Computed values

PBEsol run on IrPtPdSi3 (P4mm), at 20 GPa finished: average DOS within approximately ±0.2 eV of the Fermi level = 0.538 states/eV per atom
PBEsol run on CoNi5 (No. 123) finished: average DOS within approximately ±0.2 eV of the Fermi level = 1.372 states/eV per atom, spin polarisation of the electronic states near the Fermi level = -75.61 %, VRH shear modulus G = 115.7 GPa, VRH Young's modulus = 298.0 GPa, stiffness matrix element C11 = 428.1 GPa, stiffness matrix element C12 = 94.46 GPa
PBEsol run on Fe2InTaO6 (No. 146) finished: average DOS within approximately ±0.2 eV of the Fermi level = 1.124 states/eV per atom
PBEsol run on SmFeGa (P4/nmm), on the lattice of SmFeSi finished: average DOS within approximately ±0.2 eV of the Fermi level = 4.089 states/eV per atom, spin polarisation of the electronic states near the Fermi level = 52.06 %, maximum local spin moment = 5.592 μ_B
r2SCAN run on Hf3ZrC2 (Pm), +2% uniaxial strain along [010], other dimensions held finished: average DOS within approximately ±0.2 eV of the Fermi level = 0.573 states/eV per atom, energy relative to the unstrained structure = 5.947 meV per atom, applied uniaxial stress (σ > 0 for tension) = 5.585 GPa
MS2 run on PdIn (No. 191) finished: average DOS within approximately ±0.2 eV of the Fermi level = 0.399 states/eV per atom
r2SCAN run on Hf5C4O (Immm) finished: average DOS within approximately ±0.2 eV of the Fermi level = 0.171 states/eV per atom, VRH shear modulus G = 184.5 GPa, VRH Young's modulus = 440.1 GPa, Poisson's ratio (Hill) = 0.193, longitudinal wave velocity of the polycrystalline aggregate = 6.149 km s⁻¹, polycrystalline transverse sound velocity = 3.793 km s⁻¹
PBEsol run on LiIrNiGa (F-43m), on the lattice of MgIrNiGa finished: average DOS within approximately ±0.2 eV of the Fermi level = 0.395 states/eV per atom, mean Fermi speed = 5.865 10⁵ m/s, VRH shear modulus G = 52.65 GPa, VRH Young's modulus = 135.2 GPa, stiffness matrix element C11 = 144.3 GPa, stiffness matrix element C12 = 83.90 GPa
LDA run on Ba2YZrO6 (No. 12) finished: average DOS within approximately ±0.2 eV of the Fermi level = 1.041 states/eV per atom
PBEsol run on V6MoFe (P4/mmm), +2.4% biaxial strain in the (001) plane, other dimensions held finished: average DOS within approximately ±0.2 eV of the Fermi level = 1.058 states/eV per atom, energy relative to the unstrained structure = 21.88 meV per atom, avg. in-plane stress (+ = tension) = 10.99 GPa
r2SCAN+rVV10 run on ReSeTe, 2D sheet finished: average DOS within approximately ±0.2 eV of the Fermi level = 0.666 states/eV per atom
optB86b-vdW run on Ge2HgS2Te (No. 164), at 4.5 GPa finished: average DOS within approximately ±0.2 eV of the Fermi level = 0.205 states/eV per atom
r2SCAN run on TiHf2TaSi4 (No. 47) finished: average DOS within approximately ±0.2 eV of the Fermi level = 0.487 states/eV per atom
LDA run on Sr3Mg3In2Ga (No. 189), on the lattice of Ca3Mg3In2Ga (remark: doubtful) finished: average DOS within approximately ±0.2 eV of the Fermi level = 0.604 states/eV per atom
PBEsol run on Mn3B4 (No. 71) finished: average DOS within approximately ±0.2 eV of the Fermi level = 0.629 states/eV per atom, spin polarisation of the electronic states near the Fermi level = 17.73 %, maximum local spin moment = 1.639 μ_B; vs experiment: ordered moment 2.92 μB (orthorhombic, for Mn, 4.2 K, Mn I site)
WC run on Ag7Si2 (P-3m1) finished: average DOS within approximately ±0.2 eV of the Fermi level = 0.260 states/eV per atom
LDA run on D019 Mn3Ge, +1.5% uniaxial strain along [0001] finished: average DOS within approximately ±0.2 eV of the Fermi level = 1.625 states/eV per atom, spin polarisation of the electronic states near the Fermi level = -18.37 %, maximum local spin moment = 2.223 μ_B; vs experiment: unstrained Mn3Ge (hexagonal, P63/mmc): ordered moment 2 μB (for Mn, neutron diffraction)
HSEsol run on Sc4ZrFe5 (No. 123), at 4 GPa (remark: doubtful) finished: average DOS within approximately ±0.2 eV of the Fermi level = 0.635 states/eV per atom, spin polarisation of the electronic states near the Fermi level = -28.42 %, maximum local spin moment = 2.912 μ_B
HISS run on DyRu2BP (No. 63) finished: average DOS within approximately ±0.2 eV of the Fermi level = 0.324 states/eV per atom, spin polarisation of the electronic states near the Fermi level = -1.18 %, maximum local spin moment = 5.017 μ_B
HSE06 run on Hf2Ti2Al3 (No. 191) finished: average DOS within approximately ±0.2 eV of the Fermi level = 0.300 states/eV per atom
MGGAC run on Cs2RbAgF6 (No. 225), on the lattice of Cs2RbCuF6 (remark: doubtful: a missing or small moment may come from starting with too little spin, or none) finished: average DOS within approximately ±0.2 eV of the Fermi level = 0.949 states/eV per atom
HSE06 run on Sr4RhAg3 (No. 166), on the lattice of Ca4RhAg3 finished: average DOS within approximately ±0.2 eV of the Fermi level = 0.448 states/eV per atom, VRH shear modulus G = 22.62 GPa, VRH Young's modulus = 60.56 GPa, stiffness matrix element C11 = 95.92 GPa, stiffness matrix element C12 = 51.12 GPa, stiffness matrix element C13 = 42.33 GPa
WC run on Ta (No. 66) finished: average DOS within approximately ±0.2 eV of the Fermi level = 0.851 states/eV per atom
HSE12 run on AlB2 (No. 191) finished: average DOS within approximately ±0.2 eV of the Fermi level = 0.101 states/eV per atom
r2SCAN run on NbRuSi (No. 189) finished: average DOS within approximately ±0.2 eV of the Fermi level = 0.699 states/eV per atom
PBEsol run on LiTiPb2O6 (No. 146), +1.5% uniaxial strain along [1-100] finished: average DOS within approximately ±0.2 eV of the Fermi level = 0.282 states/eV per atom, energy relative to the unstrained structure = 1.089 meV per atom, applied uniaxial stress (σ > 0 for tension) = 2.013 GPa
vdW-DF2 run on Nb8Au (No. 139) finished: average DOS within approximately ±0.2 eV of the Fermi level = 1.006 states/eV per atom
rev-vdW-DF2 run on CuRuI6 (No. 12) finished: average DOS within approximately ±0.2 eV of the Fermi level = 1.098 states/eV per atom
r2SCAN run on Hf2NbGe2 (No. 127) finished: average DOS within approximately ±0.2 eV of the Fermi level = 0.411 states/eV per atom
HSE06 run on Cd4GeSTe4 (No. 107) finished: average DOS within approximately ±0.2 eV of the Fermi level = 0.169 states/eV per atom
MS0 run on Ti2CoCuAl4 (R-3m) finished: average DOS within approximately ±0.2 eV of the Fermi level = 0.717 states/eV per atom
optB88-vdW+SOC run on Ru7Al2 (P-3m1) finished: average DOS within approximately ±0.2 eV of the Fermi level = 0.963 states/eV per atom, maximum local spin moment = 0.994 μ_B, maximum magnitude of the site-projected orbital moment = 0.034 μ_B